{"formula": "barium magnesium fluoride", "sg": "Cmc2₁, no. 36", "case": "substitutional Fe impurity at the Mg site", "xc": "HSE06", "charge-state transition level (2+/+) referenced to the VBM [eV]": 0.35, "charge-state transition level (2+/+) under the CBM [eV]": 8.97, "charge-state transition level (+/0) referenced to the VBM [eV]": 4.59, "charge-state transition level (+/0) under the CBM [eV]": 4.72, "charge-state transition level (0/-) referenced to the VBM [eV]": 8.49, "charge-state transition level (0/-) under the CBM [eV]": 0.82}
{"formula": "SrCa₂BiN", "sg": "P4/mmm, no. 123", "case": "vacant N site", "xc": "DD-RSH-CAM", "remark": "further charges may be stable", "charge-state transition level (2+/+) referenced to the VBM [eV]": 0.45, "charge-state transition level (2+/+) under the CBM [eV]": 0.38, "charge-state transition level (+/0) referenced to the VBM [eV]": 0.83, "charge-state transition level (+/0) under the CBM [eV]": 0.00}
{"formula": "Ba₂CaAl₂As₄", "sg": "C2/m, no. 12", "case": "substitutional Li impurity at the Ca site", "xc": "DD-RSH-CAM", "remark": "further charges may be stable", "charge-state transition level (+/-) referenced to the VBM [eV]": 0.05, "charge-state transition level (+/-) under the CBM [eV]": 0.86}
{"formula": "ordered Mg₀.₅Hg₀.₂₅Cd₀.₂₅S", "sg": "I-42m, no. 121", "case": "substitutional N impurity at the S site", "xc": "r2SCAN with HSE06 band edges", "charge-state transition level (0/-) referenced to the VBM [eV]": 0.75, "charge-state transition level (0/-) under the CBM [eV]": 1.84}
{"formula": "BiSb3Te6", "sg": "Cm", "case": "Bi vacancy", "xc": "HSE06", "remark": "further charges may be stable", "charge-state transition level (0/-) referenced to the VBM [eV]": 0.00, "charge-state transition level (0/-) under the CBM [eV]": 0.52, "charge-state transition level (-/2-) referenced to the VBM [eV]": 0.00, "charge-state transition level (-/2-) under the CBM [eV]": 0.52, "charge-state transition level (2-/3-) referenced to the VBM [eV]": 0.00, "charge-state transition level (2-/3-) under the CBM [eV]": 0.52}
{"formula": "ordered Mg₀.₅Cd₀.₅SnAs₂", "sg": "I-4, no. 82", "case": "substitutional O impurity at the As site", "xc": "HSE06", "charge-state transition level (+/-) referenced to the VBM [eV]": 0.72, "charge-state transition level (+/-) under the CBM [eV]": 0.12}
{"formula": "monoclinic strontium metaniobate", "case": "substitutional Mn impurity at the Nb site, 4e Wyckoff site, (x, y, z) = (0.01, 0.53, 0.14)", "xc": "r2SCAN with HSE06 band edges", "charge-state transition level (-/2-) referenced to the VBM [eV]": 3.28, "charge-state transition level (-/2-) under the CBM [eV]": 1.25}
{"formula": "Al4Sb3As", "sg": "P-43m", "case": "Sb vacancy", "xc": "DD-RSH-CAM", "charge-state transition level (3+/+) referenced to the VBM [eV]": 0.04, "charge-state transition level (3+/+) under the CBM [eV]": 1.44, "charge-state transition level (+/-) referenced to the VBM [eV]": 0.64, "charge-state transition level (+/-) under the CBM [eV]": 0.84}
{"formula": "2H-tungsten disulfide", "case": "substitutional Sb impurity at the W site", "xc": "HSE06", "remark": "further charges may be stable", "charge-state transition level (0/-) referenced to the VBM [eV]": 0.28, "charge-state transition level (0/-) under the CBM [eV]": 1.27}
{"formula": "A-lanthanum oxide", "case": "substitutional Ir impurity at the La site", "xc": "DD-RSH-CAM", "charge-state transition level (3+/2+) referenced to the VBM [eV]": 1.65, "charge-state transition level (3+/2+) under the CBM [eV]": 4.64, "charge-state transition level (2+/0) referenced to the VBM [eV]": 2.45, "charge-state transition level (2+/0) under the CBM [eV]": 3.84, "charge-state transition level (0/-) referenced to the VBM [eV]": 3.29, "charge-state transition level (0/-) under the CBM [eV]": 3.00}
{"formula": "ordered BaHf₀.₅Ti₀.₅O₃", "sg": "P4mm, no. 99", "case": "substitutional Nb impurity at the Hf site", "xc": "r2SCAN with HSE06 band edges", "charge-state transition level (+/0) referenced to the VBM [eV]": 3.63, "charge-state transition level (+/0) under the CBM [eV]": 0.42, "charge-state transition level (0/-) under the CBM [eV]": 0.21}
{"formula": "α-quartz GeO2", "sg": "P3121", "case": "F on O's site next to P on Ge's site", "xc": "PBE0", "remark": "F_O–P_Ge(0) has rearranged away from the named sites", "charge-state transition level (2+/0) referenced to the VBM [eV]": 4.12}
{"formula": "InAl₂Sb₃", "sg": "Cc, no. 9", "case": "H in an interstitial position", "xc": "DD-RSH-CAM", "charge-state transition level (+/-) referenced to the VBM [eV]": 0.63, "charge-state transition level (+/-) under the CBM [eV]": 1.04}
{"formula": "Sr₂BiV₃O₁₁", "sg": "P-1, no. 2", "case": "substitutional Mn impurity at the vanadium site, 2i Wyckoff site with reduced coordinates (0.14, 0.11, 0.84)", "xc": "r2SCAN with HSE06 band edges", "charge-state transition level (2+/+) referenced to the VBM [eV]": 0.96, "charge-state transition level (2+/+) under the CBM [eV]": 3.09, "charge-state transition level (+/0) referenced to the VBM [eV]": 1.54, "charge-state transition level (+/0) under the CBM [eV]": 2.51, "charge-state transition level (0/-) referenced to the VBM [eV]": 2.95, "charge-state transition level (0/-) under the CBM [eV]": 1.10}
{"formula": "galena (PbS)", "sg": "Fm-3m", "case": "interstitial Mo", "xc": "DD-RSH-CAM", "charge-state transition level (4+/3+) referenced to the VBM [eV]": 0.22, "charge-state transition level (4+/3+) under the CBM [eV]": 0.35, "charge-state transition level (3+/2+) referenced to the VBM [eV]": 0.46, "charge-state transition level (3+/2+) under the CBM [eV]": 0.11}
{"formula": "cubic perovskite strontium titanate", "case": "substitutional Cr impurity at the Sr site", "xc": "r2SCAN with HSE06 band edges", "remark": "The perfect crystal gains by a distortion that a defect or a carrier set off in another calculation, so it is probably unstable at 0 K, and these numbers are for the undistorted form", "charge-state transition level (+/0) referenced to the VBM [eV]": 3.12, "charge-state transition level (+/0) under the CBM [eV]": 0.22}
{"formula": "zinc tin antimonide", "sg": "I-42d, no. 122", "case": "vacant Zn site", "xc": "HSE06", "remark": "further charges may be stable", "charge-state transition level (0/2-) referenced to the VBM [eV]": 0.16, "charge-state transition level (0/2-) under the CBM [eV]": 0.42}
{"formula": "Ca3In2As4", "sg": "Pnnm", "case": "As vacancy, site 4g at 0.26 0.57 0", "xc": "DD-RSH-CAM", "charge-state transition level (+/0) referenced to the VBM [eV]": 0.53, "charge-state transition level (+/0) under the CBM [eV]": 0.42, "charge-state transition level (0/-) referenced to the VBM [eV]": 0.65, "charge-state transition level (0/-) under the CBM [eV]": 0.30}
{"formula": "zinc-blende Ge₀.₅Si₀.₅", "sg": "F-43m, no. 216", "case": "substitutional Ru impurity at the Si site", "xc": "HSE06", "remark": "further charges may be stable", "charge-state transition level (0/-) referenced to the VBM [eV]": 0.95, "charge-state transition level (0/-) under the CBM [eV]": 0.15}
{"formula": "ordered Hf₀.₈₇₅Zr₀.₁₂₅O₂", "sg": "P1, no. 1", "case": "substitutional N impurity at the O site, 1a position with (x, y, z) = (0.68, 0.43, 0.3)", "xc": "r2SCAN with HSE06 band edges", "remark": "further charges may be stable", "charge-state transition level (3+/-) referenced to the VBM [eV]": 1.62, "charge-state transition level (3+/-) under the CBM [eV]": 4.29}
{"formula": "BiZn₂VO₆", "sg": "P-1, no. 2", "case": "substitutional Mo impurity at the vanadium site", "xc": "HSE06", "charge-state transition level (0/-) referenced to the VBM [eV]": 3.37, "charge-state transition level (0/-) under the CBM [eV]": 0.68}
{"formula": "DyNiBi", "sg": "F-43m, no. 216", "case": "substitutional O impurity at the Bi site", "xc": "HSE06", "remark": "4f levels left out", "charge-state transition level (0/-) referenced to the VBM [eV]": 0.14, "charge-state transition level (0/-) under the CBM [eV]": 0.17}
{"formula": "Ca4Ta2O9", "sg": "P21/c", "case": "W on Ta's site, site 4e at 0.33 0.51 0.16", "xc": "r2SCAN with HSE06 band edges", "remark": "further charges may be stable", "charge-state transition level (+/0) referenced to the VBM [eV]": 4.24, "charge-state transition level (+/0) under the CBM [eV]": 1.34, "charge-state transition level (0/-) referenced to the VBM [eV]": 4.73, "charge-state transition level (0/-) under the CBM [eV]": 0.85, "charge-state transition level (-/2-) referenced to the VBM [eV]": 5.08, "charge-state transition level (-/2-) under the CBM [eV]": 0.50}
{"formula": "Hf₃O₃N₂", "sg": "Cmcm, no. 63", "case": "substitutional Nb impurity at the Hf site, 8f site, fractional coordinates 0, 0.14, 0.56", "xc": "r2SCAN with HSE06 band edges", "remark": "further charges may be stable", "charge-state transition level (+/0) referenced to the VBM [eV]": 3.19, "charge-state transition level (+/0) under the CBM [eV]": 1.38, "charge-state transition level (0/-) referenced to the VBM [eV]": 3.57, "charge-state transition level (0/-) under the CBM [eV]": 1.01, "charge-state transition level (-/3-) referenced to the VBM [eV]": 4.14, "charge-state transition level (-/3-) under the CBM [eV]": 0.43}
{"formula": "chalcopyrite silver gallium selenide", "sg": "I-42d, no. 122", "case": "Ga self-interstitial", "xc": "HSE06", "charge-state transition level (3+/+) referenced to the VBM [eV]": 0.46, "charge-state transition level (3+/+) under the CBM [eV]": 0.94}
{"formula": "glassy HfO₂", "case": "substitutional Co impurity at the Hf site, ⟨…⟩ over sites", "xc": "r2SCAN", "remark": "the same calculation in HSE06 failed its lab check; a learned potential made the glass", "charge-state transition level (-/2-) referenced to the VBM [eV]": 1.69, "charge-state transition level (2-/3-) referenced to the VBM [eV]": 3.92}
{"formula": "indium gallium zinc oxide", "sg": "R3m, no. 160", "case": "substitutional Sn impurity at the Ga site", "xc": "r2SCAN with HSE06 band edges", "remark": "further charges may be stable", "charge-state transition level (+/0) referenced to the VBM [eV]": 2.98}
{"formula": "tetragonal rutile tin dioxide", "case": "substitutional La impurity at the Sn site", "xc": "DD-RSH-CAM", "remark": "further charges may be stable; this method failed its lab check on such levels", "charge-state transition level (+/0) referenced to the VBM [eV]": 1.57, "charge-state transition level (+/0) under the CBM [eV]": 2.57}
{"formula": "Cu2CdSiSe2S2", "sg": "C2", "case": "F on Se's site", "xc": "HSE06", "charge-state transition level (+/0) referenced to the VBM [eV]": 1.75, "charge-state transition level (+/0) under the CBM [eV]": 0.11, "charge-state transition level (0/-) referenced to the VBM [eV]": 1.77, "charge-state transition level (0/-) under the CBM [eV]": 0.09}
{"formula": "cubic diamond (carbon)", "case": "B on a lattice site", "xc": "r2SCAN with HSE06 band edges", "charge-state transition level (0/-) referenced to the VBM [eV]": 0.28, "charge-state transition level (0/-) under the CBM [eV]": 5.03, "experiment": "C (diamond, Fd-3m): defect level above the valence band = 370 meV (for B, shallow acceptor), defect level above the valence band = 0.36 eV (for B, acceptor, conductivity)"}
{"formula": "Ag2HgSnSeS3", "sg": "Cm", "case": "S vacancy, site 4b at 0.36 0.26 0.24", "xc": "HSE06", "remark": "further charges may be stable", "charge-state transition level (2+/0) referenced to the VBM [eV]": 0.25, "charge-state transition level (2+/0) under the CBM [eV]": 0.56}
{"formula": "silicon", "case": "H on a lattice site", "xc": "HSE06", "charge-state transition level (+/0) referenced to the VBM [eV]": 0.35, "charge-state transition level (+/0) under the CBM [eV]": 0.79, "charge-state transition level (0/-) referenced to the VBM [eV]": 0.85, "charge-state transition level (0/-) under the CBM [eV]": 0.29, "experiment": "Si (Fd-3m): defect level below the conduction band = 0.16 eV (for H, donor, DLTS), defect level below the conduction band = 0.2 eV (for H, donor (0/+), isolated atomic hydrogen), defect level below the conduction band = 0.6 eV (for H, acceptor (0/-), isolated atomic hydrogen)"}